Relaxed structures from a DFT study of CuBe (Pm-3m); in tension along [111]

They can include metastable forms, forms that only their symmetry keeps from distorting, and reference structures, such as a clean host or a free molecule. Many lattices were held, and may come from another functional.

The crystal (CuBe), relaxed in r2SCAN with its tensile strain held at 1% and its other strains free:
{"group": "R-3m", "cell": {"a": 3.773, "c": 4.674}, "sites": [["Be", "3b", 0, 0, 0.5], ["Cu", "3a", 0, 0, 0]]}

The crystal (CuBe), relaxed in r2SCAN with its tensile strain held at 2.5% and its other strains free:
{"group": "R-3m", "cell": {"a": 3.764, "c": 4.743}, "sites": [["Be", "3b", 0, 0, 0.5], ["Cu", "3a", 0, 0, 0]]}

The crystal (CuBe), relaxed in r2SCAN with its tensile strain held at 5% and its other strains free:
{"group": "R-3m", "cell": {"a": 3.748, "c": 4.859}, "sites": [["Be", "3b", 0, 0, 0.5], ["Cu", "3a", 0, 0, 0]]}

The crystal (CuBe), relaxed in r2SCAN with its tensile strain held at 7.5% and its other strains free:
{"group": "R-3m", "cell": {"a": 3.732, "c": 4.975}, "sites": [["Be", "3b", 0, 0, 0.5], ["Cu", "3a", 0, 0, 0]]}

The crystal (CuBe), relaxed in r2SCAN with its tensile strain held at 10% and its other strains free:
{"group": "R-3m", "cell": {"a": 3.715, "c": 5.09}, "sites": [["Be", "3b", 0, 0, 0.5], ["Cu", "3a", 0, 0, 0]]}

The crystal (CuBe), relaxed in r2SCAN with its tensile strain held at 12.5% and its other strains free:
{"group": "R-3m", "cell": {"a": 3.7, "c": 5.206}, "sites": [["Be", "3b", 0, 0, 0.5], ["Cu", "3a", 0, 0, 0]]}

The crystal (CuBe), relaxed in r2SCAN with its tensile strain held at 15% and its other strains free:
{"group": "R-3m", "cell": {"a": 3.683, "c": 5.322}, "sites": [["Be", "3b", 0, 0, 0.5], ["Cu", "3a", 0, 0, 0]]}

The crystal (CuBe), relaxed in r2SCAN with its tensile strain held at 17.5% and its other strains free:
{"group": "R-3m", "cell": {"a": 3.663, "c": 5.438}, "sites": [["Be", "3b", 0, 0, 0.5], ["Cu", "3a", 0, 0, 0]]}

The crystal (CuBe), relaxed in r2SCAN with its tensile strain held at 20% and its other strains free:
{"group": "R-3m", "cell": {"a": 3.646, "c": 5.553}, "sites": [["Be", "3b", 0, 0, 0.5], ["Cu", "3a", 0, 0, 0]]}

The crystal (CuBe), relaxed in r2SCAN with its tensile strain held at 22.5% and its other strains free:
{"group": "R-3m", "cell": {"a": 3.626, "c": 5.669}, "sites": [["Be", "3b", 0, 0, 0.5], ["Cu", "3a", 0, 0, 0]]}

The crystal (CuBe), relaxed in r2SCAN with its tensile strain held at 27.5% and its other strains free:
{"group": "R-3m", "cell": {"a": 3.587, "c": 5.9}, "sites": [["Be", "3b", 0, 0, 0.5], ["Cu", "3a", 0, 0, 0]]}

The crystal (CuBe), relaxed in r2SCAN with its tensile strain held at 25% and its other strains free:
{"group": "R-3m", "cell": {"a": 3.607, "c": 5.785}, "sites": [["Be", "3b", 0, 0, 0.5], ["Cu", "3a", 0, 0, 0]]}

The crystal (CuBe), relaxed in r2SCAN with its tensile strain held at 30% and its other strains free:
{"group": "R-3m", "cell": {"a": 3.562, "c": 6.016}, "sites": [["Be", "3b", 0, 0, 0.5], ["Cu", "3a", 0, 0, 0]]}

The crystal (CuBe), relaxed in PBEsol with its tensile strain held at 1% and its other strains free:
{"group": "R-3m", "cell": {"a": 3.762, "c": 4.662}, "sites": [["Be", "3b", 0, 0, 0.5], ["Cu", "3a", 0, 0, 0]]}

The crystal (CuBe), relaxed in PBEsol with its tensile strain held at 2.5% and its other strains free:
{"group": "R-3m", "cell": {"a": 3.753, "c": 4.731}, "sites": [["Be", "3b", 0, 0, 0.5], ["Cu", "3a", 0, 0, 0]]}

The crystal (CuBe), relaxed in PBEsol with its tensile strain held at 5% and its other strains free:
{"group": "R-3m", "cell": {"a": 3.738, "c": 4.846}, "sites": [["Be", "3b", 0, 0, 0.5], ["Cu", "3a", 0, 0, 0]]}

The crystal (CuBe), relaxed in PBEsol with its tensile strain held at 7.5% and its other strains free:
{"group": "R-3m", "cell": {"a": 3.721, "c": 4.962}, "sites": [["Be", "3b", 0, 0, 0.5], ["Cu", "3a", 0, 0, 0]]}

The crystal (CuBe), relaxed in PBEsol with its tensile strain held at 10% and its other strains free:
{"group": "R-3m", "cell": {"a": 3.702, "c": 5.077}, "sites": [["Be", "3b", 0, 0, 0.5], ["Cu", "3a", 0, 0, 0]]}

The crystal (CuBe), relaxed in PBEsol with its tensile strain held at 12.5% and its other strains free:
{"group": "R-3m", "cell": {"a": 3.686, "c": 5.192}, "sites": [["Be", "3b", 0, 0, 0.5], ["Cu", "3a", 0, 0, 0]]}

The crystal (CuBe), relaxed in PBEsol with its tensile strain held at 15% and its other strains free:
{"group": "R-3m", "cell": {"a": 3.67, "c": 5.308}, "sites": [["Be", "3b", 0, 0, 0.5], ["Cu", "3a", 0, 0, 0]]}

The crystal (CuBe), relaxed in PBEsol with its tensile strain held at 17.5% and its other strains free:
{"group": "R-3m", "cell": {"a": 3.65, "c": 5.423}, "sites": [["Be", "3b", 0, 0, 0.5], ["Cu", "3a", 0, 0, 0]]}

The crystal (CuBe), relaxed in PBEsol with its tensile strain held at 20% and its other strains free:
{"group": "R-3m", "cell": {"a": 3.631, "c": 5.539}, "sites": [["Be", "3b", 0, 0, 0.5], ["Cu", "3a", 0, 0, 0]]}

The crystal (CuBe), relaxed in PBEsol with its tensile strain held at 22.5% and its other strains free:
{"group": "R-3m", "cell": {"a": 3.612, "c": 5.654}, "sites": [["Be", "3b", 0, 0, 0.5], ["Cu", "3a", 0, 0, 0]]}

The crystal (CuBe), relaxed in PBEsol with its tensile strain held at 27.5% and its other strains free:
{"group": "R-3m", "cell": {"a": 3.571, "c": 5.885}, "sites": [["Be", "3b", 0, 0, 0.5], ["Cu", "3a", 0, 0, 0]]}

The crystal (CuBe), relaxed in PBEsol with its tensile strain held at 25% and its other strains free:
{"group": "R-3m", "cell": {"a": 3.592, "c": 5.769}, "sites": [["Be", "3b", 0, 0, 0.5], ["Cu", "3a", 0, 0, 0]]}

The crystal (CuBe), relaxed in PBEsol with its tensile strain held at 30% and its other strains free:
{"group": "R-3m", "cell": {"a": 3.545, "c": 6.0}, "sites": [["Be", "3b", 0, 0, 0.5], ["Cu", "3a", 0, 0, 0]]}

The crystal (CuBe), relaxed in RPBE with its tensile strain held at 1% and its other strains free:
{"group": "R-3m", "cell": {"a": 3.84, "c": 4.758}, "sites": [["Be", "3b", 0, 0, 0.5], ["Cu", "3a", 0, 0, 0]]}

The crystal (CuBe), relaxed in RPBE with its tensile strain held at 2.5% and its other strains free:
{"group": "R-3m", "cell": {"a": 3.831, "c": 4.828}, "sites": [["Be", "3b", 0, 0, 0.5], ["Cu", "3a", 0, 0, 0]]}

The crystal (CuBe), relaxed in RPBE with its tensile strain held at 5% and its other strains free:
{"group": "R-3m", "cell": {"a": 3.815, "c": 4.946}, "sites": [["Be", "3b", 0, 0, 0.5], ["Cu", "3a", 0, 0, 0]]}

The crystal (CuBe), relaxed in RPBE with its tensile strain held at 7.5% and its other strains free:
{"group": "R-3m", "cell": {"a": 3.798, "c": 5.064}, "sites": [["Be", "3b", 0, 0, 0.5], ["Cu", "3a", 0, 0, 0]]}

The crystal (CuBe), relaxed in RPBE with its tensile strain held at 10% and its other strains free:
{"group": "R-3m", "cell": {"a": 3.78, "c": 5.182}, "sites": [["Be", "3b", 0, 0, 0.5], ["Cu", "3a", 0, 0, 0]]}

The crystal (CuBe), relaxed in RPBE with its tensile strain held at 12.5% and its other strains free:
{"group": "R-3m", "cell": {"a": 3.765, "c": 5.3}, "sites": [["Be", "3b", 0, 0, 0.5], ["Cu", "3a", 0, 0, 0]]}

The crystal (CuBe), relaxed in RPBE with its tensile strain held at 15% and its other strains free:
{"group": "R-3m", "cell": {"a": 3.748, "c": 5.417}, "sites": [["Be", "3b", 0, 0, 0.5], ["Cu", "3a", 0, 0, 0]]}

The crystal (CuBe), relaxed in RPBE with its tensile strain held at 17.5% and its other strains free:
{"group": "R-3m", "cell": {"a": 3.728, "c": 5.535}, "sites": [["Be", "3b", 0, 0, 0.5], ["Cu", "3a", 0, 0, 0]]}

The crystal (CuBe), relaxed in RPBE with its tensile strain held at 20% and its other strains free:
{"group": "R-3m", "cell": {"a": 3.709, "c": 5.653}, "sites": [["Be", "3b", 0, 0, 0.5], ["Cu", "3a", 0, 0, 0]]}

The crystal (CuBe), relaxed in RPBE with its tensile strain held at 22.5% and its other strains free:
{"group": "R-3m", "cell": {"a": 3.689, "c": 5.771}, "sites": [["Be", "3b", 0, 0, 0.5], ["Cu", "3a", 0, 0, 0]]}

The crystal (CuBe), relaxed in RPBE with its tensile strain held at 27.5% and its other strains free:
{"group": "R-3m", "cell": {"a": 3.647, "c": 6.006}, "sites": [["Be", "3b", 0, 0, 0.5], ["Cu", "3a", 0, 0, 0]]}

The crystal (CuBe), relaxed in RPBE with its tensile strain held at 25% and its other strains free:
{"group": "R-3m", "cell": {"a": 3.669, "c": 5.888}, "sites": [["Be", "3b", 0, 0, 0.5], ["Cu", "3a", 0, 0, 0]]}
